TaN in P-6m2 (WC-type structure, under a constant hydrostatic pressure of 8 GPa, in tension along [2-1-10], other stresses relaxed, stress and strain counted from the hydrostatic state) was studied in DFT-r2SCAN, where its relative change in volume ΔV/V$_{0}$ under 15% tensile strain equals 8.3 %, its relative change in volume ΔV/V$_{0}$ under 17.5% tensile strain equals 9.5 %, its relative change in volume ΔV/V$_{0}$ under 20% tensile strain equals 10.6 %, its relative change in volume ΔV/V$_{0}$ under 22.5% tensile strain equals 11.2 %, its relative change in volume ΔV/V$_{0}$ under 25% tensile strain equals 11.5 % and its relative change in volume ΔV/V$_{0}$ under 26.2% tensile strain equals 11.8 %.
Within DFT-r2SCAN, LiTaO3 in R3c (LiNbO3-type structure, in shear on (01-12) along [0-111], other stresses relaxed) is found to have a volume strain ε$_{V}$ under 1.4% applied shear strain of -0.1 %, a volume strain ε$_{V}$ under 3.5% applied shear strain of -0.2 %, a volume strain ε$_{V}$ under 7% applied shear strain of -0.5 %, a volume strain ε$_{V}$ under 10.5% applied shear strain of -0.5 %, a volume strain ε$_{V}$ under 14% applied shear strain of -0.3 % and a volume strain ε$_{V}$ under 17.5% applied shear strain of 0.8 %.